La₂Pt₃CuSb₄ (space group P4̄m2) by r2SCAN → plasma frequency 3.43 eV, rms Fermi velocity 5.91 ×10⁵ m/s, resistivity times mean free path 26.2 ×10⁻¹⁶ Ω m², lowest plasma frequency 2.56 eV, highest plasma frequency 3.79 eV, resistivity times mean free path along best axis 21.8 ×10⁻¹⁶ Ω m²
Ba₂CuAl₄Si₃ (space group P4̄m2) by r2SCAN → plasma frequency 3.34 eV, rms Fermi velocity 5.71 ×10⁵ m/s, resistivity times mean free path 28.3 ×10⁻¹⁶ Ω m², lowest plasma frequency 1.36 eV, highest plasma frequency 3.97 eV, resistivity times mean free path along best axis 20.5 ×10⁻¹⁶ Ω m²
Er₂Ni₂Pb (space group Cmmm) by r2SCAN → plasma frequency 4.74 eV, rms Fermi velocity 5.52 ×10⁵ m/s, resistivity times mean free path 13.3 ×10⁻¹⁶ Ω m², lowest plasma frequency 2.65 eV, highest plasma frequency 5.66 eV, resistivity times mean free path along best axis 10.4 ×10⁻¹⁶ Ω m²
Pt₄BiP (space group C2/m) by r2SCAN → plasma frequency 3.11 eV, rms Fermi velocity 4.27 ×10⁵ m/s, resistivity times mean free path 24.0 ×10⁻¹⁶ Ω m², lowest plasma frequency 2.70 eV, highest plasma frequency 3.39 eV, resistivity times mean free path along best axis 21.4 ×10⁻¹⁶ Ω m²
Ca₅Cu₂ (space group C2/c) by r2SCAN → plasma frequency 3.06 eV, rms Fermi velocity 3.72 ×10⁵ m/s, resistivity times mean free path 20.8 ×10⁻¹⁶ Ω m², lowest plasma frequency 2.97 eV, highest plasma frequency 3.20 eV, resistivity times mean free path along best axis 19.1 ×10⁻¹⁶ Ω m²
VCr₂Mn (space group Immm) by r2SCAN → plasma frequency 3.02 eV, rms Fermi velocity 5.29 ×10⁵ m/s, resistivity times mean free path 29.4 ×10⁻¹⁶ Ω m², lowest plasma frequency 2.46 eV, highest plasma frequency 3.68 eV, resistivity times mean free path along best axis 19.3 ×10⁻¹⁶ Ω m²
La₂PtZn₃ (space group Pmm2) by r2SCAN → plasma frequency 3.52 eV, rms Fermi velocity 4.14 ×10⁵ m/s, resistivity times mean free path 18.1 ×10⁻¹⁶ Ω m², lowest plasma frequency 2.88 eV, highest plasma frequency 3.90 eV, resistivity times mean free path along best axis 14.3 ×10⁻¹⁶ Ω m²
TaNbVMo (space group Imm2) by r2SCAN → plasma frequency 5.80 eV, rms Fermi velocity 4.68 ×10⁵ m/s, resistivity times mean free path 7.52 ×10⁻¹⁶ Ω m², lowest plasma frequency 4.50 eV, highest plasma frequency 6.92 eV, resistivity times mean free path along best axis 5.30 ×10⁻¹⁶ Ω m²
TiTaMn (space group Imma) by r2SCAN → plasma frequency 3.52 eV, rms Fermi velocity 3.81 ×10⁵ m/s, resistivity times mean free path 16.5 ×10⁻¹⁶ Ω m², lowest plasma frequency 2.95 eV, highest plasma frequency 4.17 eV, resistivity times mean free path along best axis 12.3 ×10⁻¹⁶ Ω m²
Ba₂Pd₂Cu (space group C2/c) by r2SCAN → plasma frequency 2.41 eV, rms Fermi velocity 3.88 ×10⁵ m/s, resistivity times mean free path 36.0 ×10⁻¹⁶ Ω m², lowest plasma frequency 1.93 eV, highest plasma frequency 2.97 eV, resistivity times mean free path along best axis 26.5 ×10⁻¹⁶ Ω m²
MnIn₂PaO₆ (space group R3) by r2SCAN+U → plasma frequency 1.42 eV, rms Fermi velocity 1.42 ×10⁵ m/s, resistivity times mean free path 87.2 ×10⁻¹⁶ Ω m², lowest plasma frequency 1.39 eV, highest plasma frequency 1.47 eV, resistivity times mean free path along best axis 82.4 ×10⁻¹⁶ Ω m²
Pd₄Pt₂Zn (space group C2/m) by r2SCAN → plasma frequency 3.74 eV, rms Fermi velocity 2.62 ×10⁵ m/s, resistivity times mean free path 11.1 ×10⁻¹⁶ Ω m², lowest plasma frequency 3.46 eV, highest plasma frequency 3.96 eV, resistivity times mean free path along best axis 9.08 ×10⁻¹⁶ Ω m²
TaNb3Mo4 (space group Pmmm) by r2SCAN → plasma frequency 7.76 eV, rms Fermi velocity 8.33 ×10⁵ m/s, resistivity times mean free path 7.14 ×10⁻¹⁶ Ω m², lowest plasma frequency 7.12 eV, highest plasma frequency 8.24 eV, resistivity times mean free path along best axis 6.30 ×10⁻¹⁶ Ω m²
Sc₃Cu₈Ag (space group P3m1) by r2SCAN → plasma frequency 3.28 eV, rms Fermi velocity 2.98 ×10⁵ m/s, resistivity times mean free path 14.8 ×10⁻¹⁶ Ω m², lowest plasma frequency 2.62 eV, highest plasma frequency 3.56 eV, resistivity times mean free path along best axis 12.7 ×10⁻¹⁶ Ω m²
Ti₃NbIn₂ (space group P4/mmm) by r2SCAN → plasma frequency 3.14 eV, rms Fermi velocity 3.65 ×10⁵ m/s, resistivity times mean free path 19.3 ×10⁻¹⁶ Ω m², lowest plasma frequency 1.21 eV, highest plasma frequency 3.75 eV, resistivity times mean free path along best axis 13.7 ×10⁻¹⁶ Ω m²
Ba₂Eu₂BiSbO (space group I4mm) by r2SCAN+rVV10 → plasma frequency 0.51 eV, rms Fermi velocity 2.38 ×10⁵ m/s, resistivity times mean free path 572 ×10⁻¹⁶ Ω m², lowest plasma frequency 0.33 eV, highest plasma frequency 0.58 eV, resistivity times mean free path along best axis 489 ×10⁻¹⁶ Ω m²